First-principles data

Crystal & Space group & System & Method & Remark & Result \\
\hline
bare Si(100), with buckled dimers (p(2×2)) & - & band of the C-C stretch of CH3 bonded to C (one mode per cell) at the reacting site after the step Hf(NEtMe)4 → Hf(NEtMe)3* + NEtMe*, 1.2 nm² cell & DFT (PBEsol) & the product may have lower forms & harmonic wavenumber 1036 cm-1 \\
alpha-quartz SiO$_2$ & P3$_2$21 & complex of substitutional C on the Si site and Cu at an interstitial site, charge +2, C1 symmetry, local vibrational mode: the highest of 2 & HSE06 at r2SCAN's lattice & its lab check passed, but had no case like this & harmonic wavenumber 1588 cm-1 \\
β-phase Si$_3$N$_4$ (0001) surface with areal densities of 6.0 NH$_2$/nm² and 6.0 NH/nm² & - & band of the rock of CH3 bonded to N (mixed with the antisymmetric N-C stretch of CH3 bonded to N; the 2nd highest in wavenumber of 4 such; 3 modes per cell) at the reacting site after the step N-H* + HfCp(NMe2)3 → N-Hf(C5H5)(NMe2)2* + HNMe2, 1.5 nm² cell & rev-vdW-DF2 & such values missed their lab check in r2SCAN+rVV10; the product may have lower forms & harmonic wavenumber (intensity-weighted mean) 1120 cm-1 \\
monoclinic HfO$_2$ & - & complex of substitutional Mg on the Hf site and H at an interstitial site, charge -1, C1 symmetry, local vibrational mode: the highest of 3, mainly a stretch of O-H & HSE06 at r2SCAN's lattice & rough, as the stretch pulls hard on its neighbours & harmonic wavenumber 3298 cm-1 \\